Calculated properties

PBE predicts that a neutral missing nitrogen atom (VN) (site 2 of 3) in Zr6CN3 [No. 146] (30-atom cell) has a DOS within ~0.4 eV of EF of 0.613 states/eV per atom.
PBE gives a neutral missing tungsten atom (VW) in AlWNbC [No. 187] (32-atom cell) a DOS within ~0.4 eV of EF of 0.377 states/eV per atom.
optB86b-vdW gives tin incorporated on the germanium sublattice (SnGe) in tungsten digermanide [No. 139] (1 in 18) a DOS within ~0.4 eV of EF of 0.270 states/eV per atom.
PBEsol predicts that tantalum incorporated on the titanium sublattice (TaTi) (8-fold site) in Ti5Ge3 [No. 193] (1 in 20) has a DOS within ~0.4 eV of EF of 0.719 states/eV per atom.
PBEsol predicts that a neutral missing nickel atom (VNi) in tetrataenite (FeNi) (32-atom cell) has a DOS within ~0.4 eV of EF of 0.904 states/eV per atom, a spin polarization ratio near the Fermi energy of -24.92 %, a total magnetic moment per cell of 50.29 Bohr magnetons and a maximum spin magnetic moment on a single atom of 2.578 Bohr magnetons.
LDA gives bismuth incorporated on the germanium sublattice (BiGe) (site 4 of 6) in SnGe6Pb [No. 156] (1 in 24) a DOS within ~0.4 eV of EF of 0.188 states/eV per atom.
PBEsol gives neutral aluminum on the copper site (AlCu) in AlInCuO4 [No. 160] (28-atom cell) (remark: doubtful) a DOS within ~0.4 eV of EF of 0.238 states/eV per atom and a spin polarization ratio near the Fermi energy of -76.82 %.
r2SCAN predicts that a neutral missing tin atom (VSn) in SnAlAg6 [No. 25] (32-atom cell) has a DOS within ~0.4 eV of EF of 0.307 states/eV per atom.
rSCAN gives SnGe4 [No. 119] a DOS within ~0.4 eV of EF of 0.047 states/eV per atom.
PBEsol predicts that iron incorporated on the cobalt sublattice (FeCo) in costibite (cobalt sulfoantimonide) (1 in 8) (remark: doubtful) has a DOS within ~0.4 eV of EF of 0.306 states/eV per atom.
GFN1-xTB (tight binding) predicts that a neutral missing carbon atom (VC) in Si3CGe2 [No. 8] (30-atom cell) has a DOS within ~0.4 eV of EF of 0.173 states/eV per atom.
PBEsol gives ZnAg3 [No. 221] a DOS within ~0.4 eV of EF of 0.276 states/eV per atom.
AM05 gives In3P2As [No. 139] a DOS within ~0.4 eV of EF of 0.497 states/eV per atom.
PBE+D3(BJ) gives a neutral missing niobium atom (VNb) (next to 4 S and 2 Se) in NbSSe [No. 6] (36-atom cell) (remark: doubtful: it relaxed to a cell whose proportions differ from the given one's by over 8%) a DOS within ~0.4 eV of EF of 0.554 states/eV per atom.
PBEsol gives pyrite-type platinum diantimonide [No. 205] a DOS within ~0.4 eV of EF of 0.176 states/eV per atom.
PBE gives Ge3C [No. 160] a DOS within ~0.4 eV of EF of 0.157 states/eV per atom.
r2SCAN gives a neutral missing gallium atom (VGa) in Ga4Ti2Zr [No. 139] (28-atom cell) a DOS within ~0.4 eV of EF of 0.681 states/eV per atom.
r2SCAN gives a neutral Tl-on-Pd antisite (site 3 of 3) in ZrAl3-type Pd3Tl [I4/mmm] (32-atom cell) a DOS within ~0.4 eV of EF of 0.340 states/eV per atom.
r2SCAN+D3(BJ)-ATM predicts that Pt3NaB [No. 191] has a DOS within ~0.4 eV of EF of 0.270 states/eV per atom.
vdW-DF2 gives tellurium incorporated on the sulfur sublattice (TeS) in WTaSSe3 [No. 156] (1 in 4) a DOS within ~0.4 eV of EF of 0.338 states/eV per atom.
r2SCAN gives CdTh2 [No. 140] a DOS within ~0.4 eV of EF of 1.063 states/eV per atom.
r2SCAN+D3(BJ) gives CrB-type CaSi [Cmcm] (remark: doubtful: the average over energy may be far from the value at the Fermi level itself, and can even change the other way) a DOS within ~0.4 eV of EF of 0.352 states/eV per atom.
r2SCAN gives CdGe3S4 [No. 160] (remark: doubtful) a DOS within ~0.4 eV of EF of 0.038 states/eV per atom.
PBEsol predicts that TiNbO4 [I-4m2] (remark: doubtful) has a DOS within ~0.4 eV of EF of 0.505 states/eV per atom and a spin polarization ratio near the Fermi energy of 40.81 %.